compound & symmetry & method & result \\
\hline
Rb3Cu2F7 & I4/mmm & r²SCAN+U & V$_{zz}$(Cu) 29.7 ×10²¹ V/m²; asymmetry parameter η of the Cu EFG tensor 0.00; Cu quadrupolar coupling constant C$_{Q}$ (absolute value) 158 MHz; highest-frequency Cu NQR line 79.1 MHz \\
hexagonal Ga3 Pd1 Ru2 Sc3 & P-62m & r2SCAN meta-GGA & V$_{zz}$(Ga) 5.28 ×10²¹ V/m²; asymmetry parameter η of the Ga EFG tensor 0.46; Ga quadrupolar coupling constant C$_{Q}$ (absolute value) 21.8 MHz; highest-frequency Ga NQR line 11.3 MHz \\
K2CeGe2O6 & C2/m & r²SCAN+U & V$_{zz}$(K) -1.00 ×10²¹ V/m²; asymmetry parameter η of the K EFG tensor 0.30; K quadrupolar coupling constant C$_{Q}$ (absolute value) 1.46 MHz; highest-frequency K NQR line 0.739 MHz; V$_{zz}$(Ce) -3.81 ×10²¹ V/m²; asymmetry parameter η of the Ce EFG tensor 0.92 \\
orthorhombic La2 Pt3 Si1 & Pmm2 & r2SCAN meta-GGA & V$_{zz}$(Si) 4.37 ×10²¹ V/m²; asymmetry parameter η of the Si EFG tensor 0.16 \\